First-principles data

## [V(H₂PO₄)(OH)(H₂O)₄]⁺ dissolved in water, octahedral, triplet, ligand bound by 1 phosphoryl O, protonated at phosphoryl O ×2; ligand, in any protonation state: phosphate
ωB97M-V/SMD//B3LYP-D4 with no outer waters results
WBI(V–O), ligand phosphoryl group: 0.47
Wiberg index W_V–OH: 0.89
minimum vanadium–water Wiberg bond index: 0.27
largest V–O(water) Wiberg bond index: 0.30